ordered PtGa₀.₂₅Al₀.₇₅ (R3, #146) | DFT-r2SCAN | imaginary part of the interband dielectric function at 0.5 eV: 8.5 | imaginary part of the interband dielectric function at 0.75 eV: 5.3 | imaginary part of the interband dielectric function at 1 eV: 18 | imaginary part of the interband dielectric function at 1.25 eV: 50 | imaginary part of the interband dielectric function at 1.5 eV: 42 | imaginary part of the interband dielectric function at 2 eV: 18
HfZrNi₄Al₂ (P6̄m2, #187) | DFT-r2SCAN | imaginary part of the interband dielectric function at 0.5 eV: 23 | imaginary part of the interband dielectric function at 0.75 eV: 32 | imaginary part of the interband dielectric function at 1 eV: 24 | imaginary part of the interband dielectric function at 1.25 eV: 19 | imaginary part of the interband dielectric function at 1.5 eV: 16 | imaginary part of the interband dielectric function at 2 eV: 13
Sr₂Ag₅Ga₄ (Fmmm, #69) | DFT-r2SCAN | imaginary part of the interband dielectric function at 3 eV: 7.9 | imaginary part of the interband dielectric function at 5 eV: 4.1
AcThTe₆ (Amm2, #38) | r2SCAN+rVV10 | imaginary part of the interband dielectric function at 3 eV: 6.2 | imaginary part of the interband dielectric function at 5 eV: 11